Computed values

When YCu3Zn2 (Cmmm) is calculated with r²SCAN, the plasma frequency ω_p is 5.83 eV, the rms Fermi velocity ⟨v_F²⟩^(1/2) is 6.10 ×10⁵ m/s, the λ × ρ_0 is 9.83 ×10⁻¹⁶ Ω m², the smallest intraband plasma frequency is 5.39 eV, the max. plasma freq. is 6.61 eV and the best-axis ρλ is 7.81 ×10⁻¹⁶ Ω m². When Mg2MnF6 (P42/mnm) is calculated with r2SCAN+U, the magnetic moment is 0.56 Bohr magnetons per atom. When Sr2Au6Al3 (R-3c) is calculated with r²SCAN, the average Bader volume per Sr atom is 18.1 Å3, the average Bader volume per Au atom is 27.3 Å3 and the average Bader volume per Al atom is 8.8 Å3. We ran r2SCAN+rVV10 on Y₂LaSb₃ (#164) and found that its L* is 68, its a* value is 1, its b* is 1 and its CIELAB chroma is 1.